Computed values

The (110) surface of ScNi6Zn6 (Immm) (no spin) was studied in r2SCAN meta-GGA, where its surface energy per unit area equals 1.7 J/m².
Hf<sub>3</sub>P (P4<sub>2</sub>/n) was studied in r2SCAN meta-GGA, where its magnetic moment per atom equals 0.0 μB/atom.
Within r2SCAN meta-GGA, AgAu5 (C2/m) is found to have a calculated band-gap energy of 0.0 eV.
Within an optimally tuned hybrid with spin-orbit coupling, cubic double perovskite strontium aluminum niobate is found to have a calculated band-gap energy of 5.2 eV.
Within r2SCAN meta-GGA, BiScO<sub>2</sub> (P6<sub>3</sub>/mmc) is found to have a magnetic moment per atom of 0.0 μB/atom.
A (001) slab of AuCd-type NbPt was studied in r2SCAN meta-GGA, where its surface energy per unit area equals 2.1 J/m².
arsenopyrite-type RuSbTe was studied in r2SCAN+rVV10, where its volumetric mass density equals 8.78 g/cc, its energy relative to competing phases equals 15 meV per atom and its atomisation energy per atom equals 4.34 eV/atom. When it is measured, the density is 8.87 g/cm³ (arsenopyrite type, 298 K, X-ray density).
Within r2SCAN+rVV10, MoSBr (F-43m) is found to have a V/N of 21 Å³/atom.
Within HSE06 hybrid DFT, LiGeBO<sub>4</sub> (I-4) is found to have a calculated minimum direct energy gap of 7.11 eV, a calculated electronic band gap E<sub>g</sub> with SOC included of 6.81 eV, a volumetric mass density of 3.66 g/cc and an energy relative to competing phases of -26 meV per atom.
The (130) surface of Hf4AlN2 (Cmcm) was studied in DFT (PBEsol), where its E<sub>vac</sub> − E<sub>F</sub> equals 3.8 eV.
Ca<sub>7</sub>SnTa<sub>12</sub>O<sub>38</sub> (R3) was studied in r2SCANh, where its magnetic moment per atom equals 0.0 μB/atom.
SrNiAl<sub>4</sub> (Pmma) was studied in r2SCAN meta-GGA, where its G equals 50 GPa and its Young modulus equals 117 GPa.
A (210) slab of Mg<sub>3</sub>ZnS<sub>4</sub> (Pmn2<sub>1</sub>) was studied in r2SCAN+rVV10, where its surface energy per unit area equals 0.7 J/m².
Within DFT (PBEsol), PtGe<sub>2</sub> (platinum digermanide) (Pnnm) is found to have a magnetic moment per atom of 0.0 μB/atom.
Within r2SCAN meta-GGA, LiAu<sub>3</sub>Ga (P2<sub>1</sub>3) is found to have a V/N of 17 Å³/atom.
Within r2SCAN meta-GGA, Y20Si11Sb (Amm2) is found to have a G of 56 GPa and a Young modulus of 134 GPa.